Compound	Space group	Case	Method	Remark	Result
4H-carborundum	-	interstitial tungsten atom (W(i)), 4H polytype, neutral, 1e20 defects/cm³, averaged over directions	HSE06 (partly with r2SCAN force constants) + T-matrix and Boltzmann transport	the same calculation in r2SCAN missed its lab check; from a small supercell, whose images affect the defect strongly	drop in κ_lat at T = 300 K 78 %; 300 K thermal resistivity rise due to defects 7.4 m K/kW
reaction Ti(cyclo[CCHCHCHCH])(CH3)2(Cp)* → Ti(CH3)2(Cp)* + cyclo[CCHCHCHCH]* on Si-terminated C54-TiSi2(111)	-	-	harmonic transition-state theory on optB88-vdW//rev-vdW-DF2	the same calculation in rev-vdW-DF2 missed its lab check on barriers; the surface itself rearranges; the path may rise further; only an estimate, as no saddle converged	lg(k_rev/s⁻¹) at 300 °C, site-normalised, unit coverages 8.5
MgGa2	Pbam	r2SCAN structure, axes c < a < b	r2SCAN with spin–orbit coupling + Boltzmann transport with a constant mean free path	not checked against measurements	orbital magnetoresistance with the field perpendicular to the current (three-axis average, field × mean free path = 100 T nm) 4.7 %; orbital magnetoresistance with the field perpendicular to the current (three-axis average, field × mean free path = 1000 T nm) 96 %; ordinary (orbital) longitudinal magnetoresistance averaged over three axes at a field–mean-free-path product of 100 T nm 1.4 %; ordinary (orbital) longitudinal magnetoresistance averaged over three axes at a field–mean-free-path product of 1000 T nm 15 %
MnP-type NiSi(010) / 4 atomic planes of hcp Ru(0001) / MnP-type NiSi(010) junction	-	listed from the bottom up, matched at 3:13:3 surface cells, strained by up to 2.8%, each crystal's close-packed rows turned from the last one's by 3° then 3°	r2SCAN	an idealized interface; a lower structure may exist	interlayer spacing (between the lower NiSi and the Ru) 2.07 Å; minimum Si-Ru distance between the bottom NiSi layer and the Ru layer 2.36 Å; minimum Ni-Ru distance between the bottom NiSi layer and the Ru layer 2.46 Å
wurtzite zinc monoxide	P63mc	magnesium–silicon complex (MgZn–SiZn), charge +2, atom: O with 1 Si at 1.67 Å, 1 Mg at 2.06 Å and 2 Zn at 2.15 Å, 1.7 Å from the defect	r2SCAN	-	QTAIM atomic charge of O in the ground state -1.54 e; defect-induced change in the Bader charge on oxygen -0.27 e
diamond cubic Si	Fd-3m	interstitial H, charge 0, spin 1/2, about D3d symmetry, nucleus: Si with 4 Si at 2.35 to 2.36 Å, 4.46 Å from the atom with the most spin, mean of 6 alike	DD-PBE0 on HSE06 geometries	this charge is never the stable one; probably depends on the cell's size; the isotropic part lacks core polarization	²⁹Si isotropic hyperfine coupling constant -9.37 MHz; anisotropic part b of the silicon-29 hyperfine interaction (where A∥ = a + 2b) -0.24 MHz
the gas-phase ion-pair formation e⁻ + RuH2Cl → RuHCl⁺ + H⁻ + e⁻	-	-	PBE0-D3(BJ)//ωB97X-D3(BJ)	not checked against measurements; a species has a lower, rearranged form	Eth (thermochemical, 0 K) 10.26 eV
zinc-blende gallium monoarsenide	-	chlorine incorporated on the arsenic sublattice (ClAs), charge 0, atom: Ga with 3 As at 2.40 to 2.44 Å and 1 Cl at 2.41 Å, 2.4 Å from the defect	r2SCAN ΔSCF	such values missed their lab check, which had only other elements; one k-point can split like atoms by about 0.3 eV	Ga 2p core-electron binding energy shift (ΔCEBE) relative to the pristine lattice 0.50 eV; Ga 2p BE shift due to initial-state effects, relative to the perfect lattice 0.40 eV; ΔEB(Ga 2p) due to final-state effects (vs. the pristine host) 0.10 eV
alpha-quartz silicon(IV) oxide	P3221	cerium incorporated on the silicon sublattice (CeSi)	HSE06	a further charge may be stable; not checked against measurements	q_min (lowest stable charge state) -1 e
a single S adatom on bare θ-TaN(0001), ending in Ta	-	-	transition-state theory on r2SCAN+rVV10 with rev-vdW-DF2's prefactor	this method missed its lab check on barriers; the slab's magnetism may be an artefact	single-path hopping rate in the most favourable direction at 25 °C 6.1 s⁻¹; single-path hopping rate in the most favourable direction at 100 °C 1500 s⁻¹; single-path hopping rate in the most favourable direction at 250 °C 800000 s⁻¹; single-path hopping rate in the most favourable direction at 400 °C 2.6e+07 s⁻¹
intermediate in the gas-phase exchange of ligands between TiI4 and AlH(CH3)2 to give TiHI3 and Al(CH3)2I	-	singlet, with both the old and the new bonds	ωB97M-V//ωB97X-D3(BJ)	not checked against measurements	enthalpy change from the free reactants at 298 K -84.4 kJ/mol
GaN, layered hexagonal, buckling suppressed by constraint, cation-site dopants Ca (8.33%) and Ti (8.33%)	-	stress-free, one quasi-random Ga40Ca4Ti4N48 cell	r2SCAN+rVV10	not checked against measurements	ΔE vs. wurtzite (B4) 350.2 meV per formula unit